amorphous InGaZnO4 of low density (5.24 g/cm³), O atom (bonded to 1 Ga and 3 Zn; to 1 Ga and 2 Zn without the defect; 2.58 Å from the defect) at interstitial H (charge -1; as H on metal; nearest metals Zn at 1.6 Å, Zn at 1.7 Å, Ga at 2.7 Å, Zn at 3.1 Å and In at 3.1 Å) / LAK on r²SCAN geometries (remark: such values missed their lab check; a learned potential made the glass; usually not the lowest form at this charge; the sign means little, as η is near 1) / ¹⁷O quadrupole coupling C_Q (eQV_zz/h): -2.31 MHz